DFT results

Formula & Symmetry & System & Method & Remark & Result \\
\hline
Zn$_{3}$Cu$_{2}$ (1 0 0) & Fdd2 & d$_{slab}$ = 8.7 Å & HSEsol & - & DOS near E$_{F}$ (about ±0.2 eV) 0.259 states/eV per atom \\
RuIr4 & I4/m & - & SCAN+rVV10 & - & DOS near E$_{F}$ (about ±0.2 eV) 0.813 states/eV per atom \\
Mo$_{2}$ZrSiC$_{4}$ (11$\bar{2}$0) & P3m1 & d$_{slab}$ = 8.5 Å & GGA-PBEsol & - & DOS near E$_{F}$ (about ±0.2 eV) 0.471 states/eV per atom \\
Pd$_{4}$InSb$_{3}$ & - & (010)-cut slab, ca. 11 Å thick, in the ordered crystal's own setting, outermost Sb sites occupied by As & HSE & - & DOS near E$_{F}$ (about ±0.2 eV) 0.399 states/eV per atom \\
InPd$_{2}$Hf (1 1 0) & P4/mmm & d$_{slab}$ = 9.5 Å & r2SCAN+SOC & - & DOS near E$_{F}$ (about ±0.2 eV) 0.515 states/eV per atom \\
RhTaP (0 1 0) & Pnma & d$_{slab}$ = 3.7 Å & r2SCAN+SOC & - & DOS near E$_{F}$ (about ±0.2 eV) 0.514 states/eV per atom \\
ScHfN2 & R-3m & (11-20) surface, 6.3 Å film & HSE & doubtful & DOS near E$_{F}$ (about ±0.2 eV) 0.502 states/eV per atom \\
CuNi$_{2}$ (0 0 1) & C2/c & d$_{slab}$ = 10.1 Å & r²SCAN & - & DOS near E$_{F}$ (about ±0.2 eV) 1.128 states/eV per atom; spin polarization near E$_{F}$ -74.90 %; largest on-site spin moment 0.820 Bohr magnetons \\
InSn5 & - & (010) film, about 14 Å thick ({110} on the underlying tetragonal axes), with Si for the outermost Sn & GGA-PBEsol & - & DOS near E$_{F}$ (about ±0.2 eV) 0.467 states/eV per atom \\
IrAu2Zn5 & I4/mmm & (100) surface, 6.0 Å film & r²SCAN & - & DOS near E$_{F}$ (about ±0.2 eV) 0.270 states/eV per atom \\
SnAsSe3 & R3m & sheet, 1 layer & rev-vdW-DF2 & - & DOS near E$_{F}$ (about ±0.2 eV) 0.540 states/eV per atom \\
Rh3Ga & Pmmn & (100) surface, 8.7 Å film & GGA-PBEsol & - & DOS near E$_{F}$ (about ±0.2 eV) 1.160 states/eV per atom \\
Ti2TaMn & P4/mmm & - & TM & - & DOS near E$_{F}$ (about ±0.2 eV) 0.911 states/eV per atom; ⟨v$_{F}$⟩ 3.312 10⁵ m/s \\
Cu$_{2}$Ag$_{3}$Co (11$\bar{2}$0) & P3m1 & d$_{slab}$ = 6.8 Å & HSE & - & DOS near E$_{F}$ (about ±0.2 eV) 0.231 states/eV per atom; largest on-site spin moment 2.096 Bohr magnetons \\
Ag5SF4 & I4/m & - & GGA-PBEsol & - & DOS near E$_{F}$ (about ±0.2 eV) 0.454 states/eV per atom; second-order elastic constant C$_{11}$ 97.46 GPa; second-order elastic constant C$_{12}$ 61.25 GPa; second-order elastic constant C$_{13}$ 55.85 GPa; second-order elastic constant C$_{33}$ 111.0 GPa; second-order elastic constant C$_{44}$ -1.53 GPa \\
NiCuAl2 & Fm-3m & (110) surface, 10.3 Å film & r²SCAN & - & DOS near E$_{F}$ (about ±0.2 eV) 0.360 states/eV per atom \\
Ni$_{2}$Co$_{3}$Si$_{5}$ (1 1 0) & P4/mmm & d$_{slab}$ = 5.9 Å & GGA-PBEsol & - & DOS near E$_{F}$ (about ±0.2 eV) 0.486 states/eV per atom \\
CuAu$_{8}$ (0 0 1) & I4/mmm & d$_{slab}$ = 7.9 Å & HSE & - & DOS near E$_{F}$ (about ±0.2 eV) 0.245 states/eV per atom \\
RuHf$_{2}$Ge$_{2}$ (1 0 0) & P4/mbm & d$_{slab}$ = 12.8 Å & MS-PBEl & - & DOS near E$_{F}$ (about ±0.2 eV) 0.566 states/eV per atom \\
AgMg$_{3}$Ca$_{2}$ (10$\bar{1}$0) & P6$_{3}$/mmc & d$_{slab}$ = 10.5 Å & r2SCAN+D4 & - & DOS near E$_{F}$ (about ±0.2 eV) 0.702 states/eV per atom \\
AlW$_{2}$ & - & (11$\bar{2}$0)-cut slab, ~13 Å thick ({110} of the parent cubic lattice), outermost Al replaced by Ge & GGA-PBEsol & - & DOS near E$_{F}$ (about ±0.2 eV) 0.530 states/eV per atom \\
RhTa$_{2}$Zr$_{2}$ & I4/mmm & - & r²SCAN & - & DOS near E$_{F}$ (about ±0.2 eV) 0.952 states/eV per atom \\
In$_{4}$PdY$_{5}$ (1 0 1) & P4/mmm & d$_{slab}$ = 13.8 Å & r2SCAN+D3(BJ) & - & DOS near E$_{F}$ (about ±0.2 eV) 0.736 states/eV per atom \\
ordered In$_{0.5}$Al$_{1.5}$NP & P3m1 & - & vdW-DF-cx & - & DOS near E$_{F}$ (about ±0.2 eV) 0.094 states/eV per atom \\